1. GaAs, nearest-neighbor As$_\text{Ga}$–V$_\text{Ga}$ pair, charge -2, spin 1/2, about Cs symmetry, nucleus: As with 4 As at 2.50 to 2.58 Å, part of the defect, 2.58 Å from the atom with the most spin: PBEsol on HSE06 geometries ⁷⁵As nuclear quadrupole coupling constant -48.7 MHz, integrated spin magnetization in the atom's Voronoi volume 0.092 electrons